r2SCAN meta-GGA gives La$_{2}$IrGe$_{3}$ (Pmm2, #25) a field gradient Vzz (Ir) of 34.2 ×10²¹ V/m², a field gradient's asymmetry (Ir) of 0.26, a quadrupole coupling size (Ir) of 674 MHz and a highest NQR line (Ir) of 341 MHz.
r2SCAN meta-GGA predicts that CmIr2 (Fd-3m) has a field gradient Vzz (Ir) of -23.1 ×10²¹ V/m², a field gradient's asymmetry (Ir) of 0.00, a quadrupole coupling size (Ir) of 455 MHz and a highest NQR line (Ir) of 228 MHz.
r2SCAN meta-GGA gives Y3Au2Al9 (Immm) a field gradient Vzz (Au) of 3.80 ×10²¹ V/m², a field gradient's asymmetry (Au) of 0.77, a quadrupole coupling size (Au) of 50.3 MHz and a highest NQR line (Au) of 27.5 MHz.
r2SCAN meta-GGA gives La$_{6}$Mg$_{2}$Ag (C2/m, #12) a field gradient Vzz (Mg) of 0.81 ×10²¹ V/m², a field gradient's asymmetry (Mg) of 0.12, a quadrupole coupling size (Mg) of 3.88 MHz, a highest NQR line (Mg) of 1.16 MHz, a field gradient Vzz (Ag) of 2.73 ×10²¹ V/m² and a field gradient's asymmetry (Ag) of 0.37.
r2SCAN meta-GGA predicts that Ca3AgAu4 (P4/mmm) has a field gradient Vzz (Au) of 10.9 ×10²¹ V/m², a field gradient's asymmetry (Au) of 0.94, a quadrupole coupling size (Au) of 145 MHz and a highest NQR line (Au) of 82.3 MHz.
r2SCAN meta-GGA predicts that VMoNiIr (Pmmm, #47) has a field gradient Vzz (Mo) of 1.79 ×10²¹ V/m² and a field gradient's asymmetry (Mo) of 0.85.
r2SCAN meta-GGA gives La2YMg3Ir2Pt (Amm2) a field gradient Vzz (Ir) of 17.1 ×10²¹ V/m², a field gradient's asymmetry (Ir) of 0.65, a quadrupole coupling size (Ir) of 337 MHz, a highest NQR line (Ir) of 180 MHz, a field gradient Vzz (Pt) of 7.32 ×10²¹ V/m² and a field gradient's asymmetry (Pt) of 0.43.
r2SCAN meta-GGA predicts that CuAu (Pmma) has a field gradient Vzz (Au) of -6.79 ×10²¹ V/m² and a field gradient's asymmetry (Au) of 0.09.
r2SCAN+rVV10 predicts that Bi$_{2}$AuF$_{12}$ (P-1, #2) has a field gradient Vzz (Au) of -24.1 ×10²¹ V/m² and a field gradient's asymmetry (Au) of 0.14.
r2SCAN meta-GGA gives VFePt (Cmcm, #63) a field gradient Vzz (Pt) of 5.44 ×10²¹ V/m² and a field gradient's asymmetry (Pt) of 0.12.
r2SCAN meta-GGA gives Rh$_{2}$IrS$_{6}$ (C2/m, #12) a field gradient Vzz (Ir) of -13.6 ×10²¹ V/m², a field gradient's asymmetry (Ir) of 0.84, a quadrupole coupling size (Ir) of 269 MHz and a highest NQR line (Ir) of 150 MHz.
r2SCAN meta-GGA gives TbPtGe$_{2}$ (Immm, #71) a field gradient Vzz (Pt) of 6.74 ×10²¹ V/m² and a field gradient's asymmetry (Pt) of 0.90.
r2SCAN meta-GGA gives Ba2Pt6CuSi (R-3m) a field gradient Vzz (Pt) of -26.5 ×10²¹ V/m² and a field gradient's asymmetry (Pt) of 0.96.
r2SCAN meta-GGA gives MnPtSi (P-6m2, #187) a field gradient Vzz (Pt) of 14.8 ×10²¹ V/m² and a field gradient's asymmetry (Pt) of 0.00.
r2SCAN+rVV10 gives BaAg$_{2}$IrBr$_{8}$ (P-1, #2) a field gradient Vzz (Ir) of -7.32 ×10²¹ V/m², a field gradient's asymmetry (Ir) of 0.56, a quadrupole coupling size (Ir) of 144 MHz and a highest NQR line (Ir) of 75.8 MHz.
r2SCAN meta-GGA predicts that Sr$_{2}$PtZn$_{4}$Ga$_{3}$ (P-4m2, #115) has a field gradient Vzz (Pt) of 14.7 ×10²¹ V/m² and a field gradient's asymmetry (Pt) of 0.00.